{"compound": "wurtzite AlN", "space_group": "P63mc", "system": "vanadium (V, which isn't a vacancy) on Al's site, charge +1, spin 1/2, about Cs symmetry, nucleus: Al with 4 N at 1.88 to 1.93 Å, 3.13 Å from the atom with the most spin, mean of 2 alike", "method": "PBEsol on HSE06 geometries", "remark": "not a gapped ground state in this method; sensitive to the k-mesh; the isotropic part lacks core polarization", "isotropic ²⁷Al hyperfine coupling a [MHz]": 9.38, "axial ²⁷Al hyperfine coupling b (A∥ = a + 2b) [MHz]": 0.94}